Calculated properties

compound & case & theory & remark & result \\
\hline
low-density amorphous structure of InGaZnO₄ at 4.75 grams per cubic centimetre & O atom (neighbours Ga at 1.83 Å (which has 4 O), Zn at 2.00 Å (3 O), In at 2.09 Å (4 O); 2.55 Å from the defect) at interstitial H (charge 0; as H on metal; nearest metals In at 1.8 Å, Ga at 3.0 Å, Ga at 3.6 Å, Zn at 3.6 Å and Zn at 4.3 Å) & LAK on r2SCAN geometries & a learned potential made the glass; the structure isn't a minimum in HSE06; this form is never the stable one in HSE06 & net s spin on the atom (in its PAW sphere) 0.005 electrons; net p spin on the atom (in its PAW sphere) 0.185 electrons \\
a-Ga-Zn-O (cation ratio Ga:Zn = 2:1) & O atom (neighbours Ga at 1.81 Å (which has 4 O), Ga at 1.86 Å (3 O), Zn at 1.98 Å (5 O); 2.92 Å from the defect) at an O vacancy (charge +1; the missing O was bonded to 2 Ga and 2 Zn; nearest metals Ga at 1.8 Å, Zn at 2.1 Å, Ga at 2.4 Å, Zn at 2.5 Å and Ga at 3.4 Å) & LAK on r2SCAN geometries & a learned potential made the glass; this form is never the stable one in HSE06 & net s spin on the atom (in its PAW sphere) 0.006 electrons; net p spin on the atom (in its PAW sphere) 0.052 electrons \\
non-crystalline In–Ga–Zn oxide with [In]:[Ga]:[Zn] = 2:1:3 & Ga atom (neighbours O at 1.85, 1.86 and 1.91 Å; nearest metal Zn at 3.07 Å; 1.67 Å from the defect) with the most spin in its sphere at an O vacancy (charge +1; the missing O was bonded to 1 Ga and 2 Zn; nearest metals Ga at 1.7 Å, Zn at 2.0 Å, Zn at 2.1 Å, Zn at 3.0 Å and Ga at 3.5 Å) & DFT (r2SCAN) & a learned potential made the glass; this form is never the stable one in HSE06 & net s spin on the atom (in its PAW sphere) 0.103 electrons; net p spin on the atom (in its PAW sphere) 0.107 electrons; net d spin on the atom (in its PAW sphere) 0.004 electrons \\
Ga₂O₃ with an amorphous structure & Ga atom (neighbours O at 1.82, 1.85, 1.88 and 1.88 Å; nearest metal Ga at 2.87 Å; 4.81 Å from the defect) at interstitial H (charge 0; as a hydroxyl; nearest metals Ga at 2.1 Å, Ga at 2.4 Å, Ga at 2.6 Å, Ga at 2.9 Å and Ga at 3.4 Å) & DFT (r2SCAN) & a learned potential made the glass; this form is never the stable one in HSE06 & net s spin on the atom (in its PAW sphere) 0.002 electrons; net p spin on the atom (in its PAW sphere) 0.003 electrons; net d spin on the atom (in its PAW sphere) 0.002 electrons \\
a-Ga-Zn-O (cation ratio Ga:Zn = 1:2) & O atom (neighbours Zn at 1.90 Å (which has 4 O), Zn at 1.92 Å (4 O), Zn at 2.01 Å (4 O), Zn at 2.08 Å (3 O); 3.35 Å from the defect) at an O vacancy (charge +1; the missing O was bonded to 1 Ga and 2 Zn; nearest metals Zn at 1.7 Å, Ga at 1.9 Å, Zn at 2.5 Å, Zn at 3.4 Å and Zn at 3.4 Å) & DFT (r2SCAN) & a learned potential made the glass; this form is never the stable one in HSE06 & net s spin on the atom (in its PAW sphere) 0.003 electrons; net p spin on the atom (in its PAW sphere) 0.046 electrons \\
a-Ga-Zn-O (cation ratio Ga:Zn = 5:1) & O atom (neighbours Ga at 1.87 Å (which has 4 O), Ga at 1.88 Å (3 O), Zn at 2.08 Å (4 O), Zn at 2.23 Å (5 O); 3.48 Å from the defect) at an O vacancy holding one H (charge 0; as H on metal; the missing O was bonded to 3 Ga; nearest metals Ga at 1.7 Å, Ga at 2.2 Å, Ga at 2.4 Å, Ga at 3.1 Å and Zn at 3.5 Å) & LAK on r2SCAN geometries & a learned potential made the glass; this form is never the stable one in HSE06 & net s spin on the atom (in its PAW sphere) 0.010 electrons; net p spin on the atom (in its PAW sphere) 0.058 electrons \\
non-crystalline In–Ga–Zn oxide with [In]:[Ga]:[Zn] = 1:2:1 & H atom (neighbours Ga at 1.58 Å (which has 3 O); nearest O at 2.45 and 2.64 Å) at an O vacancy holding one H (charge 0; as H on metal; the missing O was bonded to 2 Ga and 1 Zn; nearest metals Ga at 1.6 Å, Zn at 2.1 Å, Ga at 2.3 Å, Ga at 3.1 Å and Zn at 3.1 Å) & HSE06 on r2SCAN geometries & a learned potential made the glass; this form is never the stable one in HSE06 & net s spin on the atom (in its PAW sphere) 0.008 electrons \\
amorphous In-Ga-Zn oxide (In:Ga:Zn = 2:1:2) & O atom (neighbours Ga at 1.83 Å (which has 3 O), In at 2.22 Å (5 O), In at 2.37 Å (6 O), In at 2.46 Å (6 O); 3.32 Å from the defect) at an O vacancy (charge +1; the missing O was bonded to 1 In and 2 Ga; nearest metals Ga at 1.7 Å, Ga at 1.9 Å, In at 2.6 Å, Ga at 3.1 Å and Zn at 3.4 Å) & LAK on r2SCAN geometries & a learned potential made the glass; this form is never the stable one in HSE06 & net s spin on the atom (in its PAW sphere) 0.005 electrons; net p spin on the atom (in its PAW sphere) 0.066 electrons \\
non-crystalline In–Ga–Zn oxide with [In]:[Ga]:[Zn] = 4:1:1 & O atom (neighbours In at 2.12 Å (which has 5 O), In at 2.13 Å (5 O), In at 2.23 Å (6 O), In at 2.62 Å (6 O); 3.22 Å from the defect) at an O vacancy (charge +1; the missing O was bonded to 4 In; nearest metals In at 2.2 Å, In at 2.2 Å, In at 2.3 Å, In at 2.7 Å and In at 3.8 Å) & HSE06 on r2SCAN geometries & a learned potential made the glass; it may ionize in a larger cell; this form is never the stable one in HSE06 & net s spin on the atom (in its PAW sphere) 0.006 electrons; net p spin on the atom (in its PAW sphere) 0.033 electrons \\
non-crystalline In–Ga–Zn oxide with [In]:[Ga]:[Zn] = 5:1:6 & In atom (neighbours O at 2.07, 2.07, 2.13, 2.20 and 2.31 Å; nearest metal Ga at 3.21 Å; 3.05 Å from the defect) at interstitial H (charge 0; as H on metal; nearest metals Zn at 1.7 Å, Zn at 1.8 Å, Ga at 2.9 Å, In at 3.0 Å and Zn at 3.1 Å) & HSE06 on r2SCAN geometries & a learned potential made the glass; the structure isn't a minimum in HSE06; this form is never the stable one in HSE06 & net s spin on the atom (in its PAW sphere) -0.002 electrons; net p spin on the atom (in its PAW sphere) -0.003 electrons; net d spin on the atom (in its PAW sphere) 0.000 electrons \\
a-Ga-Zn-O (cation ratio Ga:Zn = 1:1) & Zn atom (neighbours O at 1.89, 1.93, 1.97 and 2.03 Å; nearest metal Zn at 2.96 Å; 5.11 Å from the defect) at an O vacancy holding one H (charge 0; as H on metal; the missing O was bonded to 2 Ga and 1 Zn; nearest metals Ga at 1.9 Å, Ga at 1.9 Å, Zn at 2.0 Å, Ga at 3.6 Å and Ga at 3.6 Å) & DFT (r2SCAN) & a learned potential made the glass; it may ionize in a larger cell; this form is never the stable one in HSE06 & net s spin on the atom (in its PAW sphere) 0.004 electrons; net p spin on the atom (in its PAW sphere) 0.004 electrons; net d spin on the atom (in its PAW sphere) 0.004 electrons \\
non-crystalline In–Ga–Zn oxide with [In]:[Ga]:[Zn] = 3:1:1 & In atom (neighbours O at 2.10, 2.11, 2.28 and 2.29 Å; nearest metal Ga at 3.21 Å; 2.12 Å from the defect) with the most spin in its sphere at an O vacancy (charge +1; the missing O was bonded to 4 In; nearest metals In at 2.1 Å, In at 2.2 Å, In at 2.6 Å, In at 2.6 Å and In at 3.7 Å) & LAK on r2SCAN geometries & a learned potential made the glass; it may ionize in a larger cell; this form is never the stable one in HSE06 & net s spin on the atom (in its PAW sphere) 0.080 electrons; net p spin on the atom (in its PAW sphere) 0.048 electrons; net d spin on the atom (in its PAW sphere) 0.007 electrons \\
non-crystalline In–Ga–Zn oxide with [In]:[Ga]:[Zn] = 2:3:1 & In atom (neighbours O at 2.07, 2.09, 2.09, 2.16 and 2.32 Å; nearest metal Ga at 3.11 Å; 2.13 Å from the defect) at an O vacancy (charge +1; the missing O was bonded to 1 In and 2 Ga; nearest metals Ga at 1.7 Å, In at 2.1 Å, Ga at 2.6 Å, Ga at 2.6 Å and Ga at 3.4 Å) & DFT (r2SCAN) & a learned potential made the glass; this form is never the stable one in HSE06 & net s spin on the atom (in its PAW sphere) 0.011 electrons; net p spin on the atom (in its PAW sphere) 0.014 electrons; net d spin on the atom (in its PAW sphere) 0.008 electrons \\
a-In-Zn-O (cation ratio In:Zn = 1:2) & H atom (neighbours Zn at 1.64 Å (which has 3 O), In at 2.10 Å (4 O); nearest O at 2.50 and 2.54 Å) with the most spin in its sphere at an O vacancy holding two H (charge +1; as two H on metals; the missing O was bonded to 1 In and 3 Zn; nearest metals Zn at 1.7 Å, In at 1.9 Å, Zn at 2.2 Å, Zn at 2.7 Å and In at 3.2 Å) & HSE06 on r2SCAN geometries & a learned potential made the glass; this form is never the stable one in HSE06 & net s spin on the atom (in its PAW sphere) 0.162 electrons \\
non-crystalline In–Ga–Zn oxide with [In]:[Ga]:[Zn] = 1:3:6 & Ga atom (neighbours O at 1.85, 1.86 and 1.86 Å; nearest metal Zn at 2.72 Å; 1.78 Å from the defect) with the most spin in its sphere at an O vacancy (charge +1; the missing O was bonded to 1 Ga and 2 Zn; nearest metals Zn at 1.6 Å, Ga at 1.8 Å, Zn at 2.4 Å, Zn at 2.6 Å and Ga at 2.8 Å) & DFT (r2SCAN) & a learned potential made the glass; this form is never the stable one in HSE06 & net s spin on the atom (in its PAW sphere) 0.088 electrons; net p spin on the atom (in its PAW sphere) 0.112 electrons; net d spin on the atom (in its PAW sphere) 0.007 electrons \\
non-crystalline In–Ga–Zn oxide with [In]:[Ga]:[Zn] = 2:1:1 & O atom (neighbours In at 2.04 Å (which has 4 O), In at 2.15 Å (6 O), In at 2.20 Å (5 O), In at 2.24 Å (6 O); 2.71 Å from the defect) at an O vacancy (charge +1; the missing O was bonded to 3 In and 1 Ga; nearest metals In at 1.9 Å, Ga at 2.2 Å, In at 2.7 Å, In at 3.4 Å and In at 3.6 Å) & LAK on r2SCAN geometries & a learned potential made the glass; this form is never the stable one in HSE06 & net s spin on the atom (in its PAW sphere) 0.007 electrons; net p spin on the atom (in its PAW sphere) 0.053 electrons \\
non-crystalline In–Ga–Zn oxide with [In]:[Ga]:[Zn] = 1:1:2 & In atom (neighbours O at 2.06, 2.07, 2.10, 2.15 and 2.16 Å; nearest metal Zn at 3.00 Å; 4.77 Å from the defect) at an O vacancy (charge +1; the missing O was bonded to 1 In and 2 Ga; nearest metals Ga at 1.8 Å, In at 2.3 Å, Ga at 3.0 Å, Zn at 3.1 Å and Ga at 3.4 Å) & HSE06 on r2SCAN geometries & a learned potential made the glass; it may ionize in a larger cell; this form is never the stable one in HSE06 & net s spin on the atom (in its PAW sphere) 0.013 electrons; net p spin on the atom (in its PAW sphere) 0.006 electrons; net d spin on the atom (in its PAW sphere) 0.002 electrons \\
amorphous Ga-Zn oxide (Ga:Zn = 1:5) & Zn atom (neighbours O at 1.95, 1.95 and 1.98 Å; nearest metal Zn at 2.65 Å; 1.37 Å from the defect) with the most spin in its sphere at an O vacancy (charge +1; the missing O was bonded to 1 Ga and 3 Zn; nearest metals Zn at 1.4 Å, Zn at 2.1 Å, Zn at 2.2 Å, Ga at 2.3 Å and Zn at 3.4 Å) & DFT (r2SCAN) & a learned potential made the glass; this form is never the stable one in HSE06 & net s spin on the atom (in its PAW sphere) 0.067 electrons; net p spin on the atom (in its PAW sphere) 0.068 electrons; net d spin on the atom (in its PAW sphere) 0.004 electrons \\
amorphous In-Ga-Zn oxide (In:Ga:Zn = 4:2:3) & Zn atom (neighbours O at 1.88, 1.99, 2.02 and 2.13 Å; nearest metal Zn at 2.79 Å; 4.58 Å from the defect) at an O vacancy (charge +1; the missing O was bonded to 2 In and 1 Zn; nearest metals In at 2.0 Å, Zn at 2.1 Å, In at 2.2 Å, Ga at 3.5 Å and In at 3.5 Å) & DFT (r2SCAN) & a learned potential made the glass; it may ionize in a larger cell; this form is never the stable one in HSE06 & net s spin on the atom (in its PAW sphere) 0.006 electrons; net p spin on the atom (in its PAW sphere) 0.004 electrons; net d spin on the atom (in its PAW sphere) 0.001 electrons \\
a-In-Zn-O (cation ratio In:Zn = 1:3) & In atom (neighbours O at 2.15, 2.20, 2.23, 2.31, 2.31 and 2.42 Å; nearest metal Zn at 2.99 Å; 2.22 Å from the defect) at an O vacancy (charge +1; the missing O was bonded to 1 In and 3 Zn; nearest metals Zn at 1.9 Å, Zn at 2.0 Å, Zn at 2.1 Å, In at 2.2 Å and Zn at 3.1 Å) & LAK on r2SCAN geometries & a learned potential made the glass; it may ionize in a larger cell; this form is never the stable one in HSE06 & net s spin on the atom (in its PAW sphere) 0.008 electrons; net p spin on the atom (in its PAW sphere) 0.010 electrons; net d spin on the atom (in its PAW sphere) 0.007 electrons \\
amorphous In-Ga oxide (In:Ga = 1:1) & Ga atom (neighbours O at 1.83, 1.85, 1.85 and 1.88 Å; nearest metal Ga at 3.08 Å; 5.22 Å from the defect) at an O vacancy (charge +1; the missing O was bonded to 3 In; nearest metals In at 2.0 Å, In at 2.1 Å, In at 2.5 Å, Ga at 3.4 Å and In at 3.4 Å) & DFT (r2SCAN) & a learned potential made the glass; this form is never the stable one in HSE06 & net s spin on the atom (in its PAW sphere) 0.002 electrons; net p spin on the atom (in its PAW sphere) 0.002 electrons; net d spin on the atom (in its PAW sphere) 0.001 electrons \\
a-In-Zn-O (cation ratio In:Zn = 1:5) & Zn atom (neighbours O at 1.92, 1.99 and 1.99 Å; H at 1.78 Å; nearest metal Zn at 2.83 Å; 1.78 Å from the defect) at interstitial H (charge 0; as H on metal; nearest metals Zn at 1.6 Å, Zn at 1.8 Å, In at 2.7 Å, Zn at 2.9 Å and Zn at 2.9 Å) & DFT (r2SCAN) & a learned potential made the glass; the structure isn't a minimum in HSE06; this form is never the stable one in HSE06 & net s spin on the atom (in its PAW sphere) -0.005 electrons; net p spin on the atom (in its PAW sphere) 0.010 electrons; net d spin on the atom (in its PAW sphere) 0.031 electrons \\
a-In-Zn-O (cation ratio In:Zn = 1:1) & O atom (neighbours Zn at 1.93 Å (which has 4 O), Zn at 1.96 Å (4 O), In at 2.06 Å (5 O), Zn at 2.23 Å (4 O); 2.31 Å from the defect) at interstitial H (charge 0; as H on metal; nearest metals Zn at 1.7 Å, Zn at 1.9 Å, Zn at 2.5 Å, Zn at 3.1 Å and Zn at 3.1 Å) & LAK on r2SCAN geometries & a learned potential made the glass; the structure isn't a minimum in HSE06; this form is never the stable one in HSE06 & net s spin on the atom (in its PAW sphere) 0.006 electrons; net p spin on the atom (in its PAW sphere) 0.079 electrons \\
In₂O₃ with an amorphous structure & In atom (neighbours O at 2.07, 2.14, 2.24, 2.24, 2.26 and 2.33 Å; nearest metal In at 3.20 Å; 5.22 Å from the defect) at an O vacancy (charge +1; the missing O was bonded to 3 In; nearest metals In at 2.0 Å, In at 2.1 Å, In at 2.5 Å, In at 3.4 Å and In at 3.7 Å) & HSE06 on r2SCAN geometries & a learned potential made the glass; this form is never the stable one in HSE06 & net s spin on the atom (in its PAW sphere) 0.002 electrons; net p spin on the atom (in its PAW sphere) 0.001 electrons; net d spin on the atom (in its PAW sphere) 0.001 electrons \\
a-In-Ga-O (cation ratio In:Ga = 1:5) & H atom (neighbours Ga at 2.13 Å (which has 4 O), Ga at 2.17 Å (4 O); nearest O at 1.93 and 2.25 Å) with the most spin in its sphere at interstitial H (charge 0; as H on metal; nearest metals Ga at 2.1 Å, Ga at 2.2 Å, Ga at 2.9 Å, Ga at 2.9 Å and In at 3.1 Å) & LAK on r2SCAN geometries & a learned potential made the glass; the structure isn't a minimum in HSE06; this form is never the stable one in HSE06 & net s spin on the atom (in its PAW sphere) 0.290 electrons \\
non-crystalline In–Ga–Zn oxide with [In]:[Ga]:[Zn] = 1:3:2 & O atom (neighbours Ga at 1.84 Å (which has 3 O), Ga at 1.92 Å (5 O), Zn at 2.12 Å (4 O), In at 2.58 Å (6 O); 3.24 Å from the defect) at an O vacancy (charge +1; the missing O was bonded to 2 Ga and 1 Zn; nearest metals Ga at 1.9 Å, Ga at 1.9 Å, Zn at 2.8 Å, Ga at 3.2 Å and Ga at 3.3 Å) & HSE06 on r2SCAN geometries & a learned potential made the glass; this form is never the stable one in HSE06 & net s spin on the atom (in its PAW sphere) 0.003 electrons; net p spin on the atom (in its PAW sphere) 0.083 electrons \\
a-In-Ga-O (cation ratio In:Ga = 3:1) & In atom (neighbours O at 2.01, 2.05, 2.10 and 2.18 Å; nearest metal In at 3.25 Å; 2.27 Å from the defect) at an O vacancy (charge +1; the missing O was bonded to 4 In; nearest metals In at 2.2 Å, In at 2.3 Å, In at 2.3 Å, In at 2.4 Å and In at 3.6 Å) & LAK on r2SCAN geometries & a learned potential made the glass; it may ionize in a larger cell; this form is never the stable one in HSE06 & net s spin on the atom (in its PAW sphere) 0.012 electrons; net p spin on the atom (in its PAW sphere) 0.011 electrons; net d spin on the atom (in its PAW sphere) 0.007 electrons \\
a-In-Zn-O (cation ratio In:Zn = 5:1) & In atom (neighbours O at 2.04, 2.10, 2.17, 2.25, 2.25 and 2.34 Å; nearest metal Zn at 2.98 Å; 3.95 Å from the defect) at an O vacancy holding two H (charge +1; as two H on metals; the missing O was bonded to 4 In and 1 Zn; nearest metals Zn at 1.9 Å, In at 2.4 Å, In at 2.6 Å, In at 2.8 Å and In at 2.8 Å) & DFT (r2SCAN) & a learned potential made the glass; the structure isn't a minimum in HSE06; this form is never the stable one in HSE06 & net s spin on the atom (in its PAW sphere) -0.001 electrons; net p spin on the atom (in its PAW sphere) -0.001 electrons; net d spin on the atom (in its PAW sphere) 0.000 electrons \\
non-crystalline In–Ga–Zn oxide with [In]:[Ga]:[Zn] = 3:2:1 & In atom (neighbours O at 2.08, 2.10, 2.17, 2.17 and 2.18 Å; nearest metal In at 3.10 Å; 4.93 Å from the defect) at an O vacancy (charge +1; the missing O was bonded to 3 In and 1 Ga; nearest metals Ga at 1.8 Å, In at 2.3 Å, In at 2.6 Å, In at 2.7 Å and In at 3.7 Å) & HSE06 on r2SCAN geometries & a learned potential made the glass; this form is never the stable one in HSE06 & net s spin on the atom (in its PAW sphere) 0.003 electrons; net p spin on the atom (in its PAW sphere) 0.001 electrons; net d spin on the atom (in its PAW sphere) 0.000 electrons \\